Computed values

[PBEsol] Si(001)-(2×1):H surface (termination intact outside the sites involved), band of the Si-H stretch of SiH2 bonded to C and Ge (2 modes per cell) at the reacting site after the step SiH3CH3(g) → SiH2CH3* + H* (at the two atoms of one dimer (bare Ge and bare Ge)), cell area 2.4 nm² (remark: not checked against measurements; the product may have lower forms): integrated IR absorption intensity per cell, polarised along the surface normal = 24 km/mol
[rev-vdW-DF2] β-Si3N4(0001) with 6.0 NH2 and 6.0 NH per nm², band of the antisymmetric Si-N stretch of NH bonded to two Si (one mode per cell) at the reacting site after the step N-H* + SiMe3Cl → N-SiMe2Cl* + CH4, 1.5 nm² cell (remark: not checked against measurements; the product may have lower forms): integrated IR absorption intensity per cell, polarised along the surface normal = 120 km/mol
[PBEsol] hydroxylated (101) face of α-cristobalite SiO2 with 4.9 OH nm⁻² present as single silanols, band of the Hf-O stretch of OH bonded to Hf (one mode per cell) at the reacting site after the step Hf-O-H* + SiH3(NiPr2) → Hf-O-SiH3* + HNiPr2 (earlier: HfCl4 binds at O-H and loses Cl as HCl, then H2O replaces the grafted group's Cl with OH, releasing HCl (three times)), cell area 1.6 nm² (remark: not checked against measurements; the product may have lower forms; less sure, as it couples to atoms that were held; rough, from few k-points): IIR per cell (in-plane, x + y) = 230 km/mol
[rev-vdW-DF2] hydroxylated α-Al2O3(0001), with 15.3 bridging OH per nm², band of the bend of OH bonded to two Al (the 4th highest in wavenumber of 4 such; one mode per cell) at the reacting site before the step O-H* + SiMe3Cl → O-SiMe3* + HCl, 1.4 nm² cell (remark: not checked against measurements; less sure, as it couples to atoms that were held): integrated IR absorption intensity per cell, polarised along the surface normal = 4.3 km/mol
[PBEsol] hydroxyl-terminated monoclinic HfO2(-111) with 2.3 terminal and 2.3 bridged OH per nm², band of the bend of OH bonded to two Hf (the highest in wavenumber of 3 such; one mode per cell) at the reacting site before the step O-HfCl3* + H2O → O-HfCl2(OH)* + HCl (earlier: HfCl4 binds at O-H and loses Cl as HCl), cell area 1.3 nm² (remark: not checked against measurements): integrated IR absorption intensity per cell, polarised along the surface normal = 67 km/mol
[rev-vdW-DF2] uncovered (110) face of molybdenum, band of the rock of CH3 bonded to C (mixed with the twist of CH2 bonded to C and S; the higher in wavenumber of 2 such; one mode per cell) at the reacting site after the step EtSH → SEt* + H* (EtSH dissociates at a bond to H), cell area 1.1 nm² (remark: not checked against measurements; the product may have lower forms): integrated IR absorption intensity per cell, polarised along the surface normal = 0.1 km/mol